{"compound": "clean Ru(0001)", "system": "C atom (in CH3; bonded to 3 H, and to 3 Ru of the surface; one of 3 alike) of the adsorbed product of the step AlMe2* → AlMe* + Me* (earlier: AlMe3 monomer dissociates at its bond to Me), coverage 0.99 per nm²", "method": "r²SCAN on r²SCAN+rVV10 geometries", "remark": "one Me had left the Al atom beforehand, which the equation doesn't show; the product may have lower forms", "atoms-in-molecules (AIM) charge on C in the ground state [e]": -0.41, "Bader charge of C with the core hole (hole charge included) [e]": -1.19, "ΔN_Bader of the adsorbate (core-hole state minus ground state, overestimates charge transfer)": 0.72, "max–min spread in initial-state C 1s chemical shifts among like atoms [eV]": 0.07}
{"compound": "pristine TiN (100) facet", "system": "C atom (in C6H18N3Zr; bonded to 3 H and N; one of 6 alike) of the adsorbed product of the step Zr(NMe2)4 → Zr(NMe2)3* + NMe2*, coverage 0.86 per nm²", "method": "r²SCAN on r²SCAN+rVV10 geometries", "remark": "the program warned about the relaxation's electronic state; the product may have lower forms", "atoms-in-molecules (AIM) charge on C in the ground state [e]": 0.33, "max–min spread in initial-state C 1s chemical shifts among like atoms [eV]": 0.67}